Simulation summary

When SiGe in #166 (+1% biaxial strain parallel to (11-20)) is calculated with WC, the calculated E_g (direct) is 0.542 eV. We ran r2SCAN+rVV10 on Mg4SSe2Te in #115 (uniaxial strain ε = +0.8% along [110]) and found that its calculated E_g (direct) is 2.681 eV. We ran DFT-HSE06 on K2RbCsSe2 in #99 and found that its calculated E_g (direct) is 2.810 eV and its hole effective mass (harmonic mean over directions) is 1.623 m_0. When Sn2ZrS4Se2 in #8 (+1.5% biaxial strain parallel to (010)) is calculated with HSE06+D3(BJ), the calculated E_g (direct) is 1.653 eV, the total energy per atom referenced to zero strain is 2.672 meV atom⁻¹ and the average of the two in-plane principal stresses (tension taken as positive) is 1.208 GPa. When CsGaCdBr6 in P312 is calculated with DFT-PBEsol, the calculated E_g (direct) is 2.551 eV. When CaNa2GeCl6 in #146 (-2.25% biaxial strain parallel to (0001)) is calculated with DFT (LDA), the calculated E_g (direct) is 3.963 eV. We ran TASK on LuMgNS in #123 and found that its calculated E_g (direct) is 1.908 eV. When Si (silicon) in #11 is calculated with DFT-HSE06, the calculated E_g (direct) is 0.809 eV. In the lab, Si (Fd-3m) shows a smallest direct gap of 3.4 eV (300 K). When CaSrTe2 in #123 is calculated with r2SCAN0, the calculated E_g (direct) is 3.337 eV. When GaB4As5 in #8 is calculated with DFT-HSE06, the calculated E_g (direct) is 1.507 eV. We ran DFT-HSE06 on Ti2LaKO6 in #12 (uniaxial strain ε = +1% along [010]) and found that its calculated E_g (direct) is 5.162 eV. When stannite HgCu2GeS4 (+0.5% biaxial strain parallel to (110)) is calculated with PBE0, the calculated E_g (direct) is 1.761 eV. When unstrained HgCu2GeS4 (high-temperature orthorhombic, Pmn21) is measured, the band gap is 1.6 eV. We ran DD-r2SCANH+SOC on SnAg2BeS4 in #121 and found that its calculated E_g (direct) is 1.796 eV. When CsSrBiBr6 in P312 (+1.6% biaxial strain in the (11-20) plane) is calculated with TASK, the calculated E_g (direct) is 4.866 eV. When PbSn3Cs4Sb4 in #156 (-1.6% biaxial strain parallel to (10-10)) is calculated with DFT-HSE06, the calculated E_g (direct) is 0.647 eV, the total energy per atom referenced to zero strain is 2.531 meV atom⁻¹ and the average of the two in-plane principal stresses (tension taken as positive) is -0.606 GPa. When SnRbSb in #160 is calculated with HSE12s, the calculated E_g (direct) is 0.677 eV. When tetragonal scheelite bismuth vanadate (-1.5% biaxial strain parallel to (110)) is calculated with HISS, the calculated E_g (direct) is 3.790 eV. We ran DFT-HSE06 on AlGaBeTe4 in #82 (+0.8% biaxial strain parallel to (001)) and found that its calculated E_g (direct) is 2.434 eV, its total energy per atom referenced to zero strain is 0.758 meV atom⁻¹ and its average of the two in-plane principal stresses (tension taken as positive) is 0.518 GPa. We ran DD-r2SCANH on ScSb2Se2S2Br in #12 (uniaxial strain ε = -1% along [010]) and found that its calculated E_g (direct) is 2.180 eV. When ZnAg2SiSSe3 in #8 (-0.8% biaxial strain parallel to (100)) is calculated with DFT-HSE06, the calculated E_g (direct) is 1.685 eV, the total energy per atom referenced to zero strain is 0.944 meV atom⁻¹ and the average of the two in-plane principal stresses (tension taken as positive) is -0.812 GPa. We ran DFT-PBEsol on AuAlSnS4 in I-4 and found that its calculated E_g (direct) is 1.019 eV. We ran HISS on GaIn3Cd2O8 in #166 and found that its calculated E_g (direct) is 3.530 eV. When ZnAg2SiO4 in #7 (+3% biaxial strain parallel to (001)) is calculated with rVV10, the calculated E_g (direct) is 0.495 eV. We ran DFT (LDA) on CsHF in #12 (uniaxial strain ε = +1.5% along [100]) (remark: doubtful: it relaxed to a cell whose proportions differ from the given one's by over 8%) and found that its calculated E_g (direct) is 5.924 eV. We ran N12 on Li3H3As2 in #6 and found that its calculated E_g (direct) is 1.760 eV. We ran M06-2X on TlGaAlP3 in P3m1 and found that its calculated E_g (direct) is 3.715 eV. When SnSi3 in P3m1 (at 1 GPa) is calculated with SCAN (remark: doubtful: the gap is so narrow that the bands may be crossed or inverted), the calculated E_g (direct) is 0.452 eV. When ScLuNa2SeS3 in #6 is calculated with DFT-PBEsol, the calculated E_g (direct) is 1.567 eV. When GaSrH5 in #4 is calculated with GW (G₀W₀@r2SCAN), the calculated E_g (direct) is 5.273 eV. When LuNbO4 in P2/c is calculated with DD-r2SCANH, the calculated E_g (direct) is 5.992 eV. When Ge4S5Se3 in #6 is calculated with vdW-DF-C09 (remark: doubtful: the gap is so narrow that the bands may be crossed or inverted), the calculated E_g (direct) is 0.206 eV. When Hg2Cd3MgTe6 in #156 is calculated with DFT-r2SCAN, the calculated E_g (direct) is 0.479 eV.